Computed values

Calculations on C$_3$H$_9$ISn (P2$_1$/m, No. 11) with PET-OMAD-S+D3(BJ) (machine-learned potential) yield an energy of formation of -0.19 eV/atom.
Calculations on Nb$_7$Ti (I4/mmm, No. 139) with PET-OMat-S (machine-learned potential) yield an energy of formation of 0.01 eV/atom.
Calculations on Mn$_6$BSi$_2$ (P$\bar{6}$2m, No. 189) (AFM, alternating (0001) planes) with r2SCAN yield a density of states within about 0.2 eV of the Fermi level of 0.511 states/eV per atom, a spin polarisation near the Fermi level of 88.67 %, a largest spin moment on one atom of 3.262 μB and an energy relative to the ferromagnetic start of 99.92 meV per Mn atom.
Calculations on Ni$_5$PtCu$_{10}$ (Cmmm, No. 65) with MACE-MPA-0 (machine-learned potential) (remark: without LO-TO splitting) yield a top optical phonon of 245 cm-1.
Measurements on unstrained RuP4 (r, CdP4 type, P21/c) find a band gap of 0.38 eV (powder, 300 to 500 K, thermal gap, twice the resistivity activation energy, resistivity vs temperature). With TASK, we obtain for RuP$_4$ (C222$_1$, No. 20) (same cell size and shape as FeP$_4$) a theoretical band gap of 0.94 eV.
Calculations on RbNaRhF$_6$ (P312, No. 149) with WC yield a density of states within about 0.2 eV of the Fermi level of 0.903 states/eV per atom, a spin polarisation near the Fermi level of -99.33 % and a largest spin moment on one atom of 0.692 μB.
With HSE06, we obtain for Si$_4$AsN$_3$O$_2$ (P1, No. 1) (P1 atomic arrangement with 46% mixed pairs) an energy relative to the P1 order with 54% unlike pairs of 0.000 meV/atom.
Calculations on CH$_7$N$_7$O$_4$ (Pc, No. 7) (external pressure of 2 GPa) with LDA (remark: doubtful) yield a hole mass (harmonic mean over directions) of 4.167 m_e.
With PET-OMAD-S (machine-learned potential), we obtain for Zn2PN3 (Cmce) an energy of formation of -0.12 eV/atom.
Calculations on CoAg$_2$Al$_2$ (R3m, No. 160) (AFM, alternating (11$\bar{2}$0) planes) with PBEsol yield a density of states within about 0.4 eV of the Fermi level of 0.678 states/eV per atom, a largest spin moment on one atom of 0.003 μB and an energy relative to the ferromagnetic start of 50.28 meV per Co atom.
Calculations on NbNiPt (Pma2, No. 28) with PBEsol yield a density of states within about 0.4 eV of the Fermi level of 1.217 states/eV per atom, a spin polarisation near the Fermi level of -0.20 % and a largest spin moment on one atom of 0.114 μB.
With PBEsol, we obtain for Cu$_2$NCl (P$\bar{6}$m2, No. 187) a volume of 15.4 Å³/atom.